Simulation summary

HSE06+D3 predicts that β-pyrochlore Os2KO6 has a calculated direct band gap of 0.48 eV.